Within LDA, S1 Ti3 (space group Cmcm) (compare: mixture) is found to have a volume in LDA of 14.13 Å³ per atom and a formation energy in LDA of -0.987 eV per atom. O8 P2 Sr1 Zr1 (space group P1̄) was studied in G0W0@r²SCAN (with r²SCAN's spin-orbit coupling added), where its calculated least direct gap by G0W0 with spin-orbit coupling equals 7.54 eV and its calculated excess of the least direct gap over the band gap by G0W0 with spin-orbit coupling equals 0.08 eV. Within the RPA on the spins' coupling (on r²SCAN+U's orbitals), F2 O1 V1 (space group Cc) is found to have a lead of parallel spins by the RPA of -7 meV per magnetic atom. Within HSE06, Li5 O5 Ta1 (space group C2/m) is found to have a calculated least direct gap of 5.52 eV. ε-Fe₃C was studied in r²SCAN, where its largest atomic moment equals 2.31 μB, its magnetisation equals 2.00 T, its size of the spin polarisation at Fermi level equals 45 % and its lead of parallel spins over the best other order equals 27 meV per magnetic atom. Measurements on Fe3C (Pnma) find a saturation magnetisation of 1.24 T (293 K). A (121) slab of Al1 O3 Y1 (space group Pnma) was studied in r²SCAN, where its surface energy equals 1.7 J/m². Within r²SCANh, As2 O9 Sr3 Zn1 (space group P3̄m1) is found to have a net magnetic moment of 0.0 μB per atom. Within r²SCAN+rVV10, Te2 Y1 (space group Immm) is found to have a shear modulus of 23.5 GPa and a Young's modulus of 61 GPa. MnPd5 (space group P-62m) was studied in r²SCAN, where its shear modulus equals 52 GPa and its Young's modulus equals 140 GPa. Within HSE06, Cl6 V1 Zr1 (space group P3̄1m) is found to have a calculated least direct gap of 2.54 eV and a calculated band gap with spin-orbit coupling of 2.51 eV. YRh3 (space group P63/mmc) was studied in r²SCAN, where its net magnetic moment equals 0.0 μB per atom. Within optB86b-vdW, Cl1 Ga1 Te1 (space group Pnnm) is found to have a formation energy of -0.8 eV per atom.